Calculated properties

We ran ωB97M-V//r²SCAN+rVV10 on the reaction O-H* + AlHMe2 → O-AlMe2* + H2 (AlHMe2 = hydridodimethylaluminium) on SiOCH model surface of methylated a-SiO2 (2.8 Si-CH3/nm², 1.4 OH/nm²) (1.45 nm² cell) (remark: not checked against measurements; one patch of a glass that a learned potential made; the slab may have a lower form) and found that its ΔE_rxn (separated reactants → adsorbed products) is -1.97 eV, its overall energy change of reaction from isolated reactants to isolated products is -1.87 eV and its product desorption energy is 0.10 eV. We ran optB88-vdW//rev-vdW-DF2 on the dissociation of adsorbed CH3CH2CH2CH to adsorbed CH3CH2CH2C and H on Sc/Si-terminated ScSi(010) (unit cell with c < a < b) (remark: not checked against measurements; the program warned about an electronic state) and found that its ΔE of reaction with adsorbates at infinite separation is -0.23 eV. We ran RPBE//rev-vdW-DF2 on the reaction Ni(iPr-dad)* → Ni(CH3CH(CH3)NCHCHNC(CH3)CH3)* + H* on Ni(111) (iPr-dad: 1,4-diisopropyl-1,4-diazabutadiene) (remark: this method puts whole depositions too far uphill) and found that its ΔE of reaction with adsorbates at infinite separation is 0.08 eV. We ran r²SCAN+rVV10 on the reaction benzotriazole → C6H4N3* + H* (by C-H scission) on bare Mo(110) (1.12 nm² cell) (remark: not checked against measurements) and found that its ΔE_rxn (separated reactants → adsorbed products) is -4.27 eV. When the reaction [C4H9O3P]H* + HfCl4 → [C4H9O3P]HfCl3* + HCl at a full inhibitor layer of butylphosphonic acid (bound by BuPO3H2 + H* → PC4H10O3* + H2; 5.1 per nm²) on Si(100)-2×1:H, with a single H on every dimer atom (1.18 nm² cell) is calculated with ωB97M-V//r²SCAN+rVV10 (remark: not checked against measurements; a chelated product may be lower), the overall energy change of reaction from isolated reactants to isolated products is 1.61 eV. When surface decomposition of CH3Cl* to CH3* + Cl* on the Si termination of NbSi2(10-12) is calculated with rev-vdW-DF2 (remark: not checked against measurements), the ΔE of reaction with adsorbates at infinite separation is -1.97 eV. When the reaction [C5H7O2]* + HfCl4 → Cl* + [C5H7O2]HfCl3* at a full inhibitor layer of acetylacetone (enol) (bound by Hacac + OH* → C5H7O2* + H2O; 3.1 per nm²) on amorphous Ta2O5 with 4.7 OH per nm² (1.27 nm² cell) is calculated with rev-vdW-DF2//r²SCAN+rVV10 (remark: not checked against measurements; in the adsorbed product the ligand only bridges to the surface; one patch of a glass that a learned potential made; the slab has a lower form), the ΔE_rxn (separated reactants → adsorbed products) is -0.92 eV. We ran optB88-vdW//rev-vdW-DF2 on the reaction cyclo[CH(SiH)CHCHCHCH]* → cyclo[CH(Si)CHCHCHCH]* + H* on Si-terminated TiSi(210) (axes b < c < a) (remark: not checked against measurements) and found that its ΔE of reaction with adsorbates at infinite separation is 0.31 eV.